Calculated properties

Formula, Space group, Method, Result
BaAu2Zn3, C2/m, r²SCAN, width of the hyperbolic region 0.00 eV; mean imaginary dielectric constant ε₂ due to interband transitions at wavelengths of 800 to 2500 nm 49
RbTl2RhBr6, P21/c, r²SCAN+rVV10, mean Bader effective charge Q_B of Rb 0.84 e; mean Bader effective charge Q_B of Tl 0.68 e; mean Bader effective charge Q_B of Rh 0.75 e; mean Bader effective charge Q_B of Br -0.49 e
La3FeBr3, P21/m, r²SCAN+rVV10, E_hull 63 meV atom⁻¹; cohesive energy per atom 4.46 eV/atom; crystallographic density D_x 5.36 g/cm^3
Ti2MnPt3, P4/mmm, r²SCAN, N(E_F) including spin-orbit coupling 0.42 per eV per atom; E_coh (SOC) 5.56 eV/atom
K3AgCu2Br8, P-3m1, r²SCAN+U+rVV10, electron occupation of the 3p subshell per potassium atom 6.0; barycentre of the filled part of the K 3p band referenced to the Fermi energy -13.01 eV; electron occupation of the 4d subshell per silver atom 9.7; barycentre of the filled part of the Ag 4d band referenced to the Fermi energy -3.74 eV; electron occupation of the 3d subshell per copper atom 9.7; barycentre of the filled part of the Cu 3d band referenced to the Fermi energy -2.56 eV
Ba2Be2UO6, R-3m, r²SCAN+U shifted to the HSE06 gap, n(E ⊥ c) at 589 nm 1.96; refractive index n_c at 589 nm 1.97
EuGa3(BO3)4, C2, r²SCAN, E_hull 7 meV atom⁻¹; cohesive energy per atom 5.98 eV/atom; crystallographic density D_x 5.11 g/cm^3
VWMo, Amm2, r²SCAN, optical reflectivity R at 450 nm 56 %; optical reflectivity R at 550 nm 57 %; optical reflectivity R at 633 nm 59 %; optical reflectivity R at 650 nm 60 %
NbWCo, Fddd, r²SCAN, V_zz at the Nb nucleus 7.00 ×10²¹ V/m²; EFG asymmetry (Nb) 0.62; modulus of the niobium nuclear quadrupole coupling e²Qq/h 54.2 MHz; highest-frequency Nb NQR line 8.74 MHz; V_zz at the W nucleus -13.7 ×10²¹ V/m²; EFG asymmetry (W) 0.74
NaZnP, P4/nmm, r²SCAN, average volume of sodium atoms by Bader partitioning 9.7 Å3; average volume of zinc atoms by Bader partitioning 13.5 Å3; average volume of phosphorus atoms by Bader partitioning 32.6 Å3
TaW2Mo, F-43m, r²SCAN, mean Bader effective charge Q_B of Ta 0.74 e; mean Bader effective charge Q_B of W -0.32 e; mean Bader effective charge Q_B of Mo -0.10 e
A15 Ti3Hg, Pm-3n, r²SCAN, electron occupation of the 3d subshell per titanium atom 3.0; barycentre of the filled part of the Ti 3d band referenced to the Fermi energy -1.12 eV; electron occupation of the 5d subshell per mercury atom 9.8; barycentre of the filled part of the Hg 5d band referenced to the Fermi energy -8.04 eV